First-principles data

Q: What does HSE06 on r2SCAN geometries give for a Ga atom (bonded to 4 O at 1.80 to 1.87 Å) (the higher in coupling of 2 such) in amorphous ternary oxide containing gallium and zinc in a mole ratio of 2 to 1 (defect-free, quenched sample 1) (remark: such values missed their lab check; a learned potential made the glass)?
A: The ⁷¹Ga quadrupole coupling constant (C_Q) is 16.7 MHz.

Task: estimate the ωB97M(2)//PBE0-D3(BJ) result for the gas-phase reaction ZrMe4 + H2S → ZrMe3(SH) + CH4 (remark: not checked against measurements).
Answer: heat of reaction at 298 K (ΔH, negative if exothermic) -146.5 kJ mol⁻¹

Q: What does transition-state theory on r2SCAN+rVV10 give for H2 adsorbed on non-crystalline Ta₂O₅ with 4.7 OH groups per square nanometre and Ru(EtCp) grafted onto O by reaction of 1,1′-diethylruthenocene with a surface O-H group (EtCpH eliminated) (1.27 nm² cell, gas at 10 Pa) (remark: not checked against measurements; one patch of a glass that a learned potential made; the adsorbed molecule has a nearly broken bond; the slab has a lower form)?
A: The log10(θ) at adsorption-desorption equilibrium for the intact molecule, 250 °C, reactions ignored is -6.3.

Task: estimate the r2SCAN-D4//ωB97X-D3(BJ) result for the gas-phase dissociation SiF(NH2)3 → SiF(NH2)2 + NH2 (remark: not checked against measurements).
Answer: BDE at 0 K 4.59 eV

Q: What does ωB97M-V//ωB97X-D3(BJ) give for SiHCl⁺ → SiH⁺ + Cl (gas phase) (remark: not checked against measurements)?
A: The 0 K dissociation energy is 3.11 eV.

Task: estimate the BEEF-vdW on rescaled rev-vdW-DF2 geometries result for silver incorporated substitutionally at one lattice site 1.9 Å into ferromagnetic cobalt from its (0001) surface (remark: the same calculation in rev-vdW-DF2 missed its lab check on pure metals).
Answer: reaction energy for substituting Ag for Co, consuming solid Ag and forming ferromagnetic solid Co 1.83 eV and E_seg (vs. equivalent site 4.0 Å deep, negative when this site is preferred) 0.14 eV

Q: What does HSE06 ΔSCF on r2SCAN+rVV10 geometries give for a Hf atom (in C8H22HfN3; bonded to 3 N, and to 2 O of the surface) of the adsorbed product of the step O-Hf(NEt2)3* + NH3 → O-Hf(NH2)(NEt2)2* + HNEt2 (earlier: Hf(NEt2)4 binds at O-H and loses NEt2 as HNEt2) on OH-terminated α-cristobalite SiO₂(101) bearing 4.9 single Si–OH groups per square nanometer (coverage 0.61 per nm²) (remark: its lab check passed, but had no case like this; its calibration, in a metal, may not carry over; the product may have lower forms; less sure for a transition metal in a compound)?
A: The binding energy E_b of the hafnium 4f7/2 level with respect to the vacuum level of the surface without adsorbates (calibrated to one measured line) is 20.99 eV.

Task: estimate the transition-state theory on rev-vdW-DF2//r2SCAN+rVV10 result for the reaction Hf(NEtMe)4 → C12H31HfN4* + H* (by C-H scission; Hf(NEtMe)4 = tetrakis(ethylmethylamido)hafnium) at a full inhibitor layer of ethanol (bound by EtOH → C2H5O* + ½ H2; 5.7 per nm²) on clean Ru(0001) (1.57 nm² cell, gas at 10 Pa) (remark: not checked against measurements; an unconfirmed saddle; the inhibitors move aside, over an unknown barrier; with estimated vibrations).
Answer: Arrhenius activation energy E_a with the adsorbed state as initial state, T = 250 °C 1.68 eV, log10 of the surface reaction rate constant relative to the adsorbed state, k in s⁻¹, T = 250 °C -6.4 and log10 of the reactive sticking probability at 250 °C -22.1

Task: estimate the LAK on r2SCAN geometries result for an O atom (bonded to 1 In, 2 Ga and 1 Zn; 3.95 Å from the defect) at interstitial H (charge -1; as a hydroxyl; nearest metals Zn at 2.4 Å, In at 2.7 Å, In at 2.8 Å, Ga at 2.8 Å and Ga at 3.0 Å) in amorphous multicomponent oxide with In, Ga and Zn cations in a mole ratio of 1:3:2 (remark: such values missed their lab check; a learned potential made the glass; it may ionize in a larger cell; metals trap two of the electrons, and in HSE06 such forms are almost never as stable as charge +1).
Answer: ¹⁷O QCC (C_Q) -2.19 MHz

Task: estimate the ωB97M-V//ωB97X-D3(BJ) result for the dissociative (e,2e) ionization of gas-phase Ti(NH₃) to Ti⁺ and neutral NH₃ (remark: not checked against measurements; unsure, as CCSD(T) disagrees).
Answer: 0 K thermochemical limit for the reaction 7.22 eV

Q: What does a collision-limit estimate on ωB97M-V//PBE0-D3(BJ) give for the gas-phase reaction [Zr(SMe)4]2 → 2 Zr(SMe)4 (remark: not checked against measurements)?
A: The log10 of the upper-bound first-order rate constant (s⁻¹) in the high-pressure limit at 200 °C is 1.2, the log10 of the upper-bound first-order rate constant (s⁻¹) in the high-pressure limit at 300 °C is 4.7 and the log10 of the upper-bound first-order rate constant (s⁻¹) in the high-pressure limit at 400 °C is 7.1.

Q: What does LAK on r2SCAN geometries give for an O atom (neighbours Zn at 1.90 Å (which has 3 O), Ga at 1.93 Å (4 O), Zn at 1.95 Å (4 O), Zn at 2.21 Å (4 O); 2.63 Å from the defect) at an O vacancy holding one H (charge +1; as H on metal; the missing O was bonded to 1 Ga and 3 Zn; nearest metals Ga at 1.7 Å, Zn at 2.1 Å, Zn at 2.4 Å, Zn at 2.8 Å and Zn at 3.3 Å) in amorphous multicomponent oxide with In, Ga and Zn cations in a mole ratio of 1:3:6 (remark: such values missed their lab check; a learned potential made the glass)?
A: The ¹⁷O QCC (C_Q) is 3.65 MHz and the quadrupolar asymmetry is 0.43.

Q: What does r²SCAN give for Ni-site Mn at the (110) twin boundary in NiSi (MnP structure type) (most stable site, one solute atom per 0.68 nm²)?
A: The nearest Si neighbour distance from the Mn solute is 2.30 angstrom, the nearest Ni neighbour distance from the Mn solute is 2.60 angstrom, the atoms-in-molecules (AIM) charge of the Mn solute atom is 0.23 e, the Hirshfeld magnetic moment of the manganese solute is 2.04 Bohr magnetons and the V_Voronoi of the Mn solute is 11.7 Å³.

Task: estimate the r2SCAN+rVV10 result for the reaction HfCl4 → HfCl3* + Cl* at a full inhibitor layer of butylphosphonic acid (bound by BuPO3H2 → PC4H10O3* + ½ H2; 5.6 per nm²) on clean TiN(100) (1.78 nm² cell) (remark: not checked against measurements; from a constrained structure, not a true saddle; its electronic state is in doubt).
Answer: E_TS − E_IS, with the adsorbed state as initial state (IS) 7.58 eV

Task: estimate the rev-vdW-DF2 result for CHCHCHCHC on Al/Ir-terminated IrAl(110) (remark: this method missed its lab check).
Answer: ΔE_f [CH₄(g)/H₂(g) reference] 5.96 eV

Task: estimate the r2SCAN on r2SCAN+rVV10 geometries result for an O atom (in a molecule with no bond to the surface; bonded to C; accepting an H bond from N) of intact adsorbed acetic acid on β-Si₃N₄ (0001) facet functionalized with NH₂ at 6.0/nm² and NH at 6.0/nm² (coverage 0.67 per nm²).
Answer: Q_Bader of O (ground state) -1.23 e, Bader charge on O in the core-hole state, including the charge of the hole -0.69 e and core-hole-induced increase in the adsorbate's Bader electron count (overestimates CT) 0.10

Task: estimate the r2SCAN+rVV10 result for wz-GaN:Zn,Nb with 25% Zn and 12.5% Nb as percentages of all cation sites (stress-free, one quasi-random Ga30Zn12Nb6N48 cell, uniform polarization reversal through the layered hexagonal structure).
Answer: volume per cation at the transition state 22.93 Å³, saddle-point c/a ratio 1.402 and computed E_gap (at the transition state) 1.32 eV

Task: estimate the transition-state theory on r2SCAN+rVV10 result for the reaction [S]* + Ru(tmm)(CO)3 → [S]Ru(tmm)(CO)2* + CO (Ru(tmm)(CO)3 = tricarbonyl(trimethylenemethane)ruthenium) at a full inhibitor layer of butanethiol (bound by BuSH → C4H9* + S* + ½ H2; 2.7 per nm²), less one molecule per cell, on clean W(110) (1.48 nm² cell, gas at 10 Pa) (remark: not checked against measurements; a lower path may exist; an upper limit; from a constrained structure, not a true saddle; the top may be a constrained point on the way into the layer; with estimated vibrations).
Answer: log10 of the attempt frequency for reaction from the adsorbed state in s⁻¹ at 250 °C 13.5 and log10 of the surface reaction rate constant relative to the adsorbed state, k in s⁻¹, T = 250 °C -20.1

Task: estimate the PBEsol ΔSCF on r2SCAN geometries result for Zr-site Pd in monoclinic ZrO₂ (space group P2₁/c, #14) (charge 0, atom: O with 3 Zr at 2.07 to 2.13 Å, 2.9 Å from the defect) (remark: such values missed their lab check).
Answer: O 1s XPS chemical shift vs. the equivalent site in the defect-free crystal -0.63 eV and O 1s core-level shift with respect to the site-averaged pristine bulk value -0.40 eV

Task: estimate the r2SCAN+rVV10 result for W-site Al in 2H-WSe₂ (remark: the spin is unsure).
Answer: number of unpaired electrons in the 0 charge state 1, number of unpaired electrons in the -2 charge state 1, number of unpaired electrons in the -3 charge state 0.0, Al site-projected magnetic moment inside the PAW augmentation sphere, defect charge 0 0.00 Bohr magnetons and Al site-projected magnetic moment inside the PAW augmentation sphere, defect charge -2 0.00 Bohr magnetons

Q: What does transition-state theory on r2SCAN+rVV10 give for the reaction Al-O + H2 → Al-H + H-O of one molecule with one Al-O bond in Al₂O₃ (amorphous) (at one 1.72 Å bond picked for a low transition state, with the attacked Al bonded to 4 O, and the leaving O to 3 Al at angles of 127° and 148° to the bond) (remark: not checked against measurements; a learned potential made the glass; other bonds change too; may be several orders of magnitude too high; the search is unsure in glasses with a metal; the attacked bond doesn't fully break; includes a lasting rearrangement of the glass; a higher saddle may lie on the way; no tunnelling or back reaction)?
A: The lg r at 25 °C (reaction frequency r per bond in s⁻¹, gas uptake equilibrated at 1 bar) is -11.4.

Task: estimate the ωB97M-V//ωB97X-D3(BJ) result for gaseous MoOS2 (name: oxodisulfidomolybdenum).
Answer: negative-ion energy change on relaxing from the neutral's geometry -0.36 eV

Q: What does r2SCAN on r2SCAN+rVV10 geometries give for an N atom (bonded to C and N, and to Hf of the surface) of intact adsorbed 1,2,4-triazole on hydroxylated (1̄11) surface of monoclinic HfO₂ with 2.3 terminal and 2.3 bridging OH groups per nm² (coverage 0.76 per nm²)?
A: The Q_Bader of N (ground state) is -0.83 e, the Bader charge on N in the core-hole state, including the charge of the hole is -0.82 e and the core-hole-induced increase in the adsorbate's Bader electron count (overestimates CT) is 0.15.

Task: estimate the HSE06 result for a dangling bond on an N atom bonded to two Si, near Si₃N₄/polar-Al₀.₂₅Ga₀.₇₅N interfaces (3.4 Å into the amorphous Si3N4 from interface 2, the N face, (000-1), of Al0.25Ga0.75N against Si3N4) (remark: one site in one model; the defect moves or rebonds away from this site; this method missed its lab check).
Answer: trap energy E_T − E_V for the +1/0 transition, with respect to the Al₀.₂₅Ga₀.₇₅N valence band 1.45 eV, E_c − E(+1/0), Al₀.₂₅Ga₀.₇₅N 2.27 eV, E(+1/0) − E_V, with E_V of amorphous Si₃N₄ 0.82 eV and energy from the +1/0 transition level up to the amorphous Si₃N₄ CBM 3.62 eV